Task: estimate the HSE06 result for Al on Zn's site next to interstitial H in zinc-blende ZnSe [F-43m] (remark: shallow levels aren't counted).
Answer: upper limit of the stable charge-state range 2 e and min. stable charge state 0 e

Task: estimate the r²SCAN result for a neutral Ba vacancy (VBa) in tetragonal barium peroxide (Ba-rich).
Answer: formation enthalpy 7.58 eV

Task: estimate the HSE06 result for the MgTm₂Se₄ spinel(110) surface (terminated by a half-occupied layer of Tm, with Se beneath, from the bulk band edges) (remark: 4f levels left out).
Answer: ionization potential (IP) 6.17 eV

Q: What does r2SCAN with HSE06 band edges give for O vacancy in Mg2B2O5 [P-1] (site 2i at 0.06 0.86 0.3, in the growth that favours it most)?
A: The E_f(q = +2, EF = E_VBM) is -4.27 eV, the E_f(q = +1, EF = E_VBM) is -0.75 eV, the E_f(q = 0, EF = E_VBM) is 1.77 eV, the E_f(q = -1, EF = E_VBM) is 7.58 eV and the E_f(q = -2, EF = E_VBM) is 13.80 eV.

Q: What does r2SCAN+rVV10 give for the HoNa₃Cl₆(101̄) surface [P2₁/c, no. 14] (Cl-terminated, with Cl and Cl beneath) (remark: 4f levels left out)?
A: The position of filled surface states above the valence band edge is 0.95 eV and the direction-averaged surface stress (tensile positive) is 0.3 N/m.

Task: estimate the r2SCAN with HSE06 band edges result for an O vacancy (VO) in ZnYPO [R3̄m, no. 166] (remark: further charges may be stable).
Answer: zero-phonon line for electron capture in charge state +1 1.09 eV, lattice relaxation energy for electron capture by the +1 charge state 0.35 eV, average phonon energy for electron capture in charge state +1 35 meV, Huang–Rhys factor (lower bound) for electron capture in the +1 charge state 9.8, classical activation energy for non-radiative electron capture by a centre of charge +1 0.40 eV and vertical emission energy for radiative electron capture by the +1 state 0.74 eV

Q: What does r²SCAN give for the CrAg₆SiO₈(101) surface [I4₁/amd, no. 141] (O-terminated, with 2 O beneath and, on the other side, O-terminated, with 2 Ag and 2 O beneath)?
A: The mean surface energy γ is 0.55 J/m^2 and the azimuthally averaged mean surface stress (tensile > 0) is 1.1 N/m.

Task: estimate the HSE06 result for vanadium replacing Sc in ordered Sc₀.₁₂₅Ga₀.₈₇₅N [Cm, no. 8] (remark: further charges may be stable).
Answer: 300 K emission peak width (FWHM) for capture of a VBM hole by the 0 charge state 0.58 eV

Q: What does r2SCAN+rVV10 give for C₁₆H₂₀Mo₆N₆O₂₂Zn [P1̄, no. 2]?
A: The layer height h from lowest to highest nucleus is 11.62 Å, the bulk layer spacing d is 9.40 Å and the nearest atom-pair distance across the interlayer gap is 1.95 Å.

Q: What does RPA+ on HSE06's orbitals give for Nᵢ diffusion in magnesium oxide (singly negative) (remark: this method missed its lab check)?
A: The three-dimensional diffusion barrier is 1.28 eV.

Task: estimate the r2SCAN+rVV10 result for the GaAuCu₂Te₄(102) surface [I4̄2m, no. 121] (GaAuCu2Te4-terminated, with GaAuCu2Te4 beneath).
Answer: displacement of surface gallium atoms away from the middle of the slab -0.58 Å, displacement of surface copper atoms away from the middle of the slab -0.80 Å and displacement of surface gold atoms away from the middle of the slab -0.53 Å

Task: estimate the r2SCAN with HSE06 band edges result for H in an interstitial position (Hᵢ) in BeCdS₂ [Pna2₁, no. 33] (in the growth that favours it most).
Answer: defect formation energy with EF halfway between the VBM and CBM 1.98 eV